DFT results

[HSE06 on r²SCAN geometries] amorphous oxide of Ga and Zn in the atomic ratio 1:5, Zn atom (bonded to 4 O at 1.86 to 2.22 Å), defect-free, quenched sample 5 (remark: such values missed their lab check; a learned potential made the glass): ⁶⁷Zn NMR quadrupolar coupling parameter C_Q = -42.4 MHz
[LAK on r²SCAN geometries] amorphous oxide of In and Zn in the atomic ratio 1:3, Zn atom (bonded to 3 O and 1 H; to 4 O without the defect; 1.66 Å from the defect) at an O vacancy with one H 3.4 Å away (charge -1; as H on metal; the missing O was bonded to 4 Zn; the metals nearest to the vacant site are In at 1.8 Å, Zn at 1.9 Å, Zn at 1.9 Å, Zn at 2.7 Å and Zn at 3.1 Å) (remark: such values missed their lab check; a learned potential made the glass; it may ionize in a larger cell; metals trap two of the electrons, and in HSE06 such forms are almost never as stable as charge +1): ⁶⁷Zn NMR quadrupolar coupling parameter C_Q = 16.1 MHz
[LAK on r²SCAN geometries] amorphous oxide of Ga and Zn in the atomic ratio 1:1, Zn atom (bonded to 3 O and 1 H; to 4 O without the defect; 1.77 Å from the defect) at an O vacancy holding two H (charge 0; as two H on metals; the missing O was bonded to 1 Ga and 2 Zn; nearest metals Ga at 1.8 Å, Zn at 2.0 Å, Zn at 2.1 Å, Zn at 2.8 Å and Zn at 3.7 Å) (remark: such values missed their lab check; a learned potential made the glass): ⁶⁷Zn NMR quadrupolar coupling parameter C_Q = -19.6 MHz
[HSE06 on r²SCAN geometries] amorphous In-Zn oxide (In:Zn = 1:5), Zn atom (bonded to 4 O at 1.92 to 1.98 Å), defect-free, quenched sample 6 (remark: such values missed their lab check; a learned potential made the glass): ⁶⁷Zn NMR quadrupolar coupling parameter C_Q = -8.5 MHz
[r2SCAN meta-GGA] amorphous indium gallium zinc oxide with an atomic ratio of In:Ga:Zn = 1:1:2, Zn atom (bonded to 4 O; to 5 O without the defect; 2.18 Å from the defect) at an O vacancy with one H 3.1 Å away (charge -1; as H on metal; the missing O was bonded to 1 In, 1 Ga and 2 Zn; the metals nearest to the vacant site are In at 1.7 Å, In at 2.1 Å, Zn at 2.2 Å, Ga at 2.7 Å and Zn at 3.2 Å) (remark: such values missed their lab check; a learned potential made the glass; metals trap two of the electrons, and in HSE06 such forms are almost never as stable as charge +1; includes a lasting rearrangement of the glass): ⁶⁷Zn NMR quadrupolar coupling parameter C_Q = 42.6 MHz, quadrupole asymmetry parameter η = 0.15
[r2SCAN meta-GGA] amorphous oxide of Ga and Zn in the atomic ratio 1:2, Zn atom (bonded to 4 O; 3.92 Å from the defect) at an O vacancy holding one H (charge -1; as H on metal; the missing O was bonded to 4 Zn; nearest metals Zn at 1.7 Å, Zn at 2.0 Å, Zn at 2.3 Å, Zn at 2.7 Å and Zn at 3.3 Å) (remark: such values missed their lab check; a learned potential made the glass; it may ionize in a larger cell; metals trap two of the electrons, and in HSE06 such forms are almost never as stable as charge +1; includes a lasting rearrangement of the glass): ⁶⁷Zn NMR quadrupolar coupling parameter C_Q = -16.7 MHz, quadrupole asymmetry parameter η = 0.53
[HSE06 on r²SCAN geometries] amorphous oxide of Ga and Zn in the atomic ratio 2:1, Zn atom (bonded to 4 O; to 3 O without the defect; 3.93 Å from the defect) at an O vacancy holding one H (charge +1; as H on metal; the missing O was bonded to 2 Ga and 1 Zn; nearest metals Ga at 1.7 Å, Zn at 3.0 Å, Ga at 3.0 Å, Ga at 3.2 Å and Ga at 3.5 Å) (remark: such values missed their lab check; a learned potential made the glass; includes a lasting rearrangement of the glass): ⁶⁷Zn NMR quadrupolar coupling parameter C_Q = 41.2 MHz
[HSE06 on r²SCAN geometries] amorphous indium gallium zinc oxide with an atomic ratio of In:Ga:Zn = 1:1:4, Zn atom (bonded to 4 O; 3.87 Å from the defect) at an O vacancy holding one H (charge -1; as H on metal; the missing O was bonded to 1 In and 3 Zn; nearest metals Zn at 1.7 Å, Zn at 1.9 Å, Zn at 2.0 Å, In at 2.4 Å and Zn at 3.6 Å) (remark: such values missed their lab check; a learned potential made the glass; it may ionize in a larger cell; metals trap two of the electrons, and in HSE06 such forms are almost never as stable as charge +1; includes a lasting rearrangement of the glass): ⁶⁷Zn NMR quadrupolar coupling parameter C_Q = -25.9 MHz
[HSE06 on r²SCAN geometries] amorphous oxide of In and Zn in the atomic ratio 2:1, Zn atom (bonded to 3 O; to 4 O without the defect; 2.50 Å from the defect) at an O vacancy holding two H (charge +2; as one H on metal and a hydroxyl; the missing O was bonded to 2 In and 2 Zn; nearest metals Zn at 2.2 Å, In at 2.2 Å, Zn at 2.3 Å, In at 2.6 Å and In at 2.9 Å) (remark: such values missed their lab check; a learned potential made the glass; includes a lasting rearrangement of the glass): ⁶⁷Zn NMR quadrupolar coupling parameter C_Q = 45.2 MHz
[LAK on r²SCAN geometries] amorphous indium gallium zinc oxide with an atomic ratio of In:Ga:Zn = 1:4:1, Zn atom (bonded to 4 O; 2.41 Å from the defect) at interstitial H (charge -1; as a hydroxyl; nearest metals Ga at 2.4 Å, Zn at 2.4 Å, Ga at 2.5 Å, Ga at 2.5 Å and In at 2.8 Å) (remark: such values missed their lab check; a learned potential made the glass; metals trap two of the electrons, and in HSE06 such forms are almost never as stable as charge +1; the sign means little, as η is near 1): ⁶⁷Zn NMR quadrupolar coupling parameter C_Q = -8.3 MHz
[LAK on r²SCAN geometries] amorphous oxide of In and Zn in the atomic ratio 1:2, Zn atom (bonded to 3 O and 1 H; to 4 O without the defect; 1.67 Å from the defect) at an O vacancy holding one H (charge +1; as H on metal; the missing O was bonded to 5 Zn; nearest metals Zn at 1.9 Å, Zn at 2.0 Å, Zn at 2.1 Å, Zn at 2.4 Å and Zn at 2.5 Å) (remark: such values missed their lab check; a learned potential made the glass): ⁶⁷Zn NMR quadrupolar coupling parameter C_Q = -14.5 MHz
[HSE06 on r²SCAN geometries] amorphous InGaZnO4 (a-InGaZnO4), Zn atom (bonded to 4 O; to 3 O without the defect; 2.56 Å from the defect) at interstitial H (charge +1; as a hydroxyl; nearest metals Zn at 2.6 Å, In at 2.6 Å, Ga at 2.6 Å, In at 2.7 Å and Zn at 2.8 Å) (remark: such values missed their lab check; a learned potential made the glass; includes a lasting rearrangement of the glass): ⁶⁷Zn NMR quadrupolar coupling parameter C_Q = 19.1 MHz
[LAK on r²SCAN geometries] amorphous indium gallium zinc oxide with an atomic ratio of In:Ga:Zn = 1:2:1, Zn atom (neighbours O at 1.94, 1.96 and 2.05 Å; H at 1.66 Å; nearest metal Ga at 2.91 Å; 1.66 Å from the defect) at an O vacancy holding one H (charge +1; as H on metal; the missing O was bonded to 1 In and 2 Zn; nearest metals Zn at 1.9 Å, In at 1.9 Å, Zn at 1.9 Å, Ga at 3.5 Å and Ga at 3.7 Å) (remark: such values missed their lab check; a learned potential made the glass; includes a lasting rearrangement of the glass): ⁶⁷Zn NMR quadrupolar coupling parameter C_Q = 35.1 MHz, quadrupole asymmetry parameter η = 0.23
[LAK on r²SCAN geometries] amorphous indium gallium zinc oxide with an atomic ratio of In:Ga:Zn = 5:1:3, Zn atom (bonded to 4 O; 3.05 Å from the defect) at interstitial H (charge -1; as H on metal; nearest metals Zn at 1.7 Å, Zn at 1.9 Å, In at 2.3 Å, Ga at 2.4 Å and Zn at 3.1 Å) (remark: such values missed their lab check; a learned potential made the glass; usually not the lowest form at this charge): ⁶⁷Zn NMR quadrupolar coupling parameter C_Q = -20.9 MHz
[r2SCAN meta-GGA] amorphous oxide of In and Zn in the atomic ratio 1:1, Zn atom (bonded to 4 O; 3.90 Å from the defect) at interstitial H (charge -1; as H on metal; nearest metals Zn at 1.6 Å, Zn at 1.7 Å, In at 3.3 Å, Zn at 3.5 Å and In at 3.6 Å) (remark: such values missed their lab check; a learned potential made the glass; usually not the lowest form at this charge): ⁶⁷Zn NMR quadrupolar coupling parameter C_Q = 32.5 MHz, quadrupole asymmetry parameter η = 0.39
[LAK on r²SCAN geometries] amorphous indium gallium zinc oxide with an atomic ratio of In:Ga:Zn = 2:1:2, Zn atom (bonded to 4 O; 3.73 Å from the defect) at an O vacancy holding two H (charge +2; as one H on metal and a hydroxyl; the missing O was bonded to 3 In and 1 Zn; nearest metals Zn at 1.9 Å, In at 2.1 Å, In at 2.2 Å, Ga at 3.7 Å and In at 3.8 Å) (remark: such values missed their lab check; a learned potential made the glass): ⁶⁷Zn NMR quadrupolar coupling parameter C_Q = 16.1 MHz